WC gives CrRuP in Pnma a calculated Eg^dir of 0.296 eV.
mBJ predicts that zirconium orthogermanate (ZrGeO4) in Cmmm has a calculated Eg^dir of 2.880 eV.
DD-PBE0 gives Ca2HgO3 in P-3m1 a calculated Eg^dir of 3.082 eV.
DD-r2SCANH gives Sc6MoO12 in R-3 a calculated Eg^dir of 4.275 eV.